Calculations on a film with its surfaces parallel to the (001) planes of Ir₂O₂F₃ (roughly 11 angstroms thick, using the ordered phase's crystallographic axes, outermost fluorine atoms replaced by bromine) with LDA yield an electron spin polarization in an energy window around E_F of 8.70 % and a largest atomic spin magnetic moment of 0.559 Bohr magnetons.
With HSE06, we obtain for rhombohedral Ba₂PtAl₂ (space group R3̄m, rhombohedral) a DOS near E_F (about ±0.2 eV) of 0.940 states/eV per atom.
Calculations on monoclinic Ba₂Cu₂Cr₂TeS₅ (space group Pm, monoclinic) with r²SCAN (remark: doubtful) yield a directionally averaged hole effective mass (harmonic mean) of 1.042 m0.
Calculations on tetragonal NpPd₂Si₂ (space group I4/mmm, tetragonal) with LDA (remark: not the ground state) yield a volume of 16 A^3/atom.
Calculations on a neutral N vacancy (site 5 of 5) in Zr5V2C2N5 (space group P1) (28-atom cell) with LDA (remark: doubtful: the cells may differ in a second way, such as a distortion that only some of them made, so their differences needn't come from the stated change) yield a DOS near E_F (about ±0.4 eV) of 0.394 states/eV per atom.
With PBEsol, we obtain for tetragonal HfTaMnAu₉ (space group I4/mmm, tetragonal) a volume of 17 A^3/atom.
Calculations on the point defect Si_Ga (site 1 of 3) in tetragonal Sr₂Ir₃PtGa₄ (space group P4̄m2, tetragonal) (1/16 substitution) with HSE06 yield a DOS near E_F (about ±0.4 eV) of 0.299 states/eV per atom.
Calculations on In2MnZr2S6 (space group C2/m) with SevenNet-0 (machine-learned potential) (remark: not the ground state; without LO-TO splitting) yield a highest phonon wavenumber at q = 0 (without LO–TO splitting) of 287 cm-1.
With LDA, we obtain for the point defect P_Al× (site 2 of 3) in orthorhombic InAl₅P₆ (space group C222, orthorhombic) (relative to the pure elements, supercell of 24 atoms) (remark: doubtful: it includes the strain energy of another functional's geometry) a formation energy of 2.8 eV.
Calculations on IrRh3 (space group Pmmm) with HSEsol+SOC yield a calculated band-gap energy of 0.0 eV.
Calculations on triclinic Sn₂Ge₂STe₃ (space group P1̄, triclinic) with HSE06 yield a calculated band-gap energy of 0.4 eV.
With r²SCAN, we obtain for the point defect Ag_Pd (site 2 of 3) in orthorhombic Sr₂Pd₄CuGe₃ (space group C222, orthorhombic) (1/12 substitution) a substitution energy E_sub of 1.1 eV.
Calculations on orthorhombic La₄SbN₂ (space group Cmcm, orthorhombic) with r²SCAN yield a formation enthalpy of -1.3 eV atom⁻¹.
Calculations on FePt2 (space group I4/mmm) with WC (remark: doubtful) yield a magnetocrystalline anisotropy energy (positive for an easy axis) of 1.098 meV/atom and a volumetric magnetocrystalline anisotropy K_mc (positive for easy axis, negative for easy plane) of 12.61 MJ/m³.
Calculations on hexagonal Ni₇B₃ (space group P6₃mc, hexagonal) with r²SCAN yield a lattice parameter a of 6.924 angstrom and a length of lattice vector c of 4.309 angstrom.
Calculations on the (110) facet of tetragonal Mg₂Sc₂Co (space group I4/mmm, tetragonal) (d_slab = 8.8 Å) with HSE06 yield a net magnetic moment μ of 0.1 μ_B/atom.
Calculations on hexagonal TiNi₃ (space group P6₃/mmc, hexagonal) with MACE-MPA-0 (machine-learned potential) yield a volume of 12 A^3/atom.
With MACE-MPA-0 (machine-learned potential), we obtain for a neutral Zn vacancy (site 1 of 3) in La2RhAu3Zn4 (space group P-4m2) (30-atom cell, from the pure elements) (remark: doubtful: it relaxed to a cell whose proportions differ from the given one's by over 8%) a formation energy of 0.8 eV.
Calculations on orthorhombic MgN₆ (magnesium diazide) (space group Fddd, orthorhombic) with PET-OMAD-S (machine-learned potential) (remark: doubtful: it relaxed to a cell whose proportions differ from the given one's by over 8%) yield a formation enthalpy of 0.0 eV atom⁻¹.
Calculations on rhombohedral In₅N₃P₂ (space group R3m, rhombohedral) with r²SCAN yield a DOS near E_F (about ±0.4 eV) of 0.075 states/eV per atom.
With HSE06, we obtain for the point defect Rh_Zn× in tetragonal MgRh₄ZnGa₂ (space group P4/mmm, tetragonal) (32-atom supercell) a DOS near E_F (about ±0.4 eV) of 0.265 states/eV per atom.
With r2SCAN+rVV10, we obtain for the (101̄0) facet of trigonal TlNO₂ (thallous nitrite) (space group P3₁21, trigonal) (d_slab = 6.4 Å) an IP of 5.3 eV.
Calculations on rhombohedral Pt₃Te₂Se (space group R32, rhombohedral) with mBEEF yield a DOS near E_F (about ±0.4 eV) of 0.528 states/eV per atom.
With optB86b-vdW, we obtain for the (100) facet of tetragonal In₂GaAs₂Sb (space group I4̄m2, tetragonal) (d_slab = 10.7 Å) an IP of 4.7 eV.
Calculations on the point defect Vac_C× (site 1 of 3) in rhombohedral TaNb₄C₅ (space group R3̄m, rhombohedral) (relative to the pure elements, supercell of 40 atoms) with HSE06 (remark: doubtful: it includes the strain energy of another functional's geometry) yield a formation energy of 0.3 eV.
With PBEsol, we obtain for orthorhombic CoFe₃Ni₈ (space group Fmmm, orthorhombic) a DOS near E_F (about ±0.4 eV) of 0.933 states/eV per atom, an electron spin polarization in an energy window around E_F of -52.92 % and a largest atomic spin magnetic moment of 2.780 Bohr magnetons.
With PBEsol, we obtain for a film with its surfaces parallel to the (0001) planes of Co₂Si₃ (approx. thickness 9 Å, Ge instead of the outermost Si) an electron work function of 4.8 eV.
Calculations on α-caesium perrhenate (space group I4₁/amd, tetragonal) with HSE06@PBE yield a calculated band-gap energy of 5.9 eV.
Calculations on tetragonal Fe₅CoRh₂ (space group I4/mmm, tetragonal) with HSE06 (remark: doubtful: it includes the strain energy of another functional's geometry) yield a formation enthalpy of -0.4 eV atom⁻¹.
With HSE06, we obtain for the (001) surface of Cs2MnSnTe4 (space group Fddd) (6.3 Å film) an IP of 4.8 eV.
Calculations on the (001) facet of orthorhombic Ti₂TaSi₆ (space group C222, orthorhombic) (d_slab = 6.5 Å) with r2SCAN+SOC yield a DOS near E_F (about ±0.2 eV) of 0.875 states/eV per atom.
With r²SCAN, we obtain for cubic NbMnIrAl (space group F4̄3m, cubic) a formation enthalpy of -0.5 eV atom⁻¹.